r2SCAN+rVV10 gives a surface Ir atom (bonded to 9 Ir, and to Hf of the adsorbate; level with the adsorbate-free surface's top heavy atom; one of 2 alike) beside intact adsorbed Hf(NEtMe)4 on bare Ir(111) slab (surface coverage 0.63 nm⁻²) a shortest Ir–Ir bond length of 2.68 Å, a largest bonded Ir–Ir distance of 2.77 Å and a surface–adsorbate Ir–Hf bond length of 2.92 Å.

r²SCAN predicts that Ga2O3 [R-3c] (corundum-type structure, in tension along [0001], other stresses relaxed) (remark: not checked against measurements; approximate; only a few wavevectors were tested) has a critical true stress σc (elastic instability occurs first) of 34.0 GPa and a tensile engineering strain at first instability of 11.4 %.